Calculations on a C_i center in CdNi4Hf (F-43m) with DFT-r2SCAN yield a C binding energy (one added atom) of -2.14 eV, an excess volume of the cell with one added C atom over the pristine cell of 11.7 Å^3 and a change in total magnetic moment of the cell on adding one C atom of 0.00 μ_B.

Calculations on the (130) surface of Sc2ZrGe3 (Pnma) with DFT-r2SCAN yield a WF of 3.83 eV.

Calculations on Be2Lu2SiO7 (P-42_1m) with DFT-r2SCAN yield a net spin moment of 0.00 μB per atom.

Calculations on Mg2Be3(PO4)3(OH)·6H2O (P6_3) with DFT-r2SCAN yield a net spin moment of 0.00 μB per atom.